Hf2TiCu3Ga3 (Amm2) / WC (remark: doubtful: it includes the strain energy of another functional's geometry) / ΔE_mix vs. P-62m HfCuGa and P-62m TiCuGa: 4.049 meV per atom